Calculated properties

| Crystal | Space group | System | Theory | Volume [Å³/atom] |
|---|---|---|---|---|
| Si6CSn4Ge | P1 | at 2 GPa | PBEsol | 21.7 |